{"formula": "LiSrAlSb2", "sg": "P3m1", "xc": "r²SCAN+rVV10", "Sr quadrupolar coupling constant CQ (absolute value) [MHz]": 1.89, "frequency of the uppermost Sr NQR line [MHz]": 0.315, "Vzz at the Al nucleus [×10²¹ V/m²]": -1.72, "aluminum electric field gradient (EFG) asymmetry parameter": 0.00, "Al quadrupolar coupling constant CQ (absolute value) [MHz]": 6.10, "frequency of the uppermost Al NQR line [MHz]": 1.83}
{"formula": "C12H15NO8S", "sg": "P21", "xc": "r2SCAN", "electronic band gap at the r2SCAN level without SOC [eV]": 5.24}
{"formula": "RbPuSn2F8", "sg": "P2/m", "xc": "r²SCAN+rVV10", "local magnetic moment on Pu [Bohr magnetons]": 4.32}
{"formula": "Ti2Ni2Cu3", "sg": "C2/m", "xc": "r2SCAN", "number of electrons in occupied 3d states per Ti atom": 3.0, "normalized first moment of the occupied Ti 3d projected density of states about EF [eV]": -2.42, "number of electrons in occupied 3d states per Ni atom": 8.8, "normalized first moment of the occupied Ni 3d projected density of states about EF [eV]": -2.24, "number of electrons in occupied 3d states per Cu atom": 9.7, "normalized first moment of the occupied Cu 3d projected density of states about EF [eV]": -3.58}
{"formula": "La5MgAg4", "sg": "P4/mmm", "xc": "r2SCAN", "bulk modulus [GPa]": 48.1}
{"formula": "Ba2Cr2Ti4O13", "sg": "C2/m", "xc": "r²SCAN+U", "volume [Å3/atom]": 12.6}
{"formula": "Pr2Ni3Ge5", "sg": "Ibam", "xc": "r2SCAN", "number of electrons in occupied 4p states per Ge atom": 2.8, "normalized first moment of the occupied Ge 4p projected density of states about EF [eV]": -3.65}
{"formula": "K2PbGeBr6", "sg": "R3", "xc": "HSE06", "theoretical Eg^dir [eV]": 2.38, "theoretical band gap including spin-orbit coupling [eV]": 1.64, "theoretical smallest same-k valence-to-conduction gap with SOC [eV]": 1.64}
{"formula": "LaCu2GaSi", "sg": "I4mm", "xc": "r2SCAN", "real part of the dielectric function at 633 nm": -1.6, "ε2 at 633 nm": 15}
{"formula": "MnPdTe6", "sg": "R-3", "xc": "r²SCAN+rVV10", "magnetization [T]": 0.14, "spin polarization P at the Fermi energy [%]": -14}
{"formula": "Zr7In3", "sg": "C2/m", "xc": "r2SCAN", "Zr 4d partial density of states at the Fermi level per eV per Zr atom": 1.21, "In 5s partial density of states at the Fermi level per eV per In atom": 0.024, "In 5p partial density of states at the Fermi level per eV per In atom": 0.31}
{"formula": "Rh2AgZn3", "sg": "Cmmm", "xc": "r2SCAN", "modulus of rigidity (G) [GPa]": 71.4, "modulus of elasticity in tension [GPa]": 187, "Poisson's ratio ν": 0.31, "ρ_calc [g/cm³]": 10.2, "bulk modulus [GPa]": 163, "universal elastic anisotropy index": 0.57}